Formula, Space group, System, Theory, Electronic density of states near the Fermi level (within about 0.4 eV) [states/eV per atom]
VW2B2, P4/mbm, "neutral hydrogen interstitial (H_i), cell size N_atoms = 30", rev-vdW-DF2, 0.454